Computed values

luzonite-type Ga3AlAs4; derived from a search for surface states (r²SCAN+rVV10); bulk bandgap retention at the surface with a semilocal functional: 88 %
orthorhombic Ti-W-Re compound TiW2Re(112) surface [Immm]; RPBE; ΔE_ads of undissociated CO at the RPBE level: -1.82 eV
MgTiN2 [R-3m]; G0W0 from r²SCAN; calculated direct–fundamental quasiparticle gap difference (G₀W₀, electron–hole interaction neglected): 1.19 eV
cubic Ba2MgSeO6(100) surface [Fm-3m]; r2SCAN meta-GGA; surface energy per unit area: 1.04 J m⁻²
2H-WSe2, substitutional carbon on the selenium site; r²SCAN+rVV10, against HSE06's band edges; EA − EV: 0.80 eV; deepest defect transition level, from the nearer of the VBM and CBM: 0.71 eV
monoclinic Na2ZnPtO4 (sodium zinc platinum oxide) [P2/c]; HSE06 hybrid DFT; calculated smallest valence-to-conduction band separation at the same k-point: 3.75 eV; calculated Eg^SOC: 3.72 eV; mass per unit volume: 7.01 g cm⁻³; energy above the convex hull of competing phases: -1 meV atom⁻¹
triclinic Zn6VO4(PO4)3 [P1], substitutional indium on the vanadium site; the study of a defect (r²SCAN, against HSE06's band edges); defect formation energy for a midgap Fermi level, minimized over the allowed atomic chemical potentials: 3.73 eV
orthorhombic ErPtSi (erbium platinum silicide) [Pnma]; r2SCAN meta-GGA (remark: 4f moments left out); net spin moment: 0.00 μB per atom
CsYI4 [C2/c]; r²SCAN+rVV10; atomic volume: 57.4 Å³/atom
tetragonal Co-Ti-Sn compound Co2TiSn(110) surface [P4/mmm]; r2SCAN meta-GGA; surface energy per unit area: 1.34 J m⁻²
tetragonal Pd8In2Te (palladium indium telluride) [P4/mmm]; r2SCAN meta-GGA; shear modulus of elasticity: 50 GPa; modulus of elasticity: 134 GPa
LiLa4RhO8 [Cmmm]; r2SCAN meta-GGA; maximum local magnetic moment: 1.05 μB; μ0M: 0.00 T; min(E_non-FM) − EFM: -12 meV per magnetic atom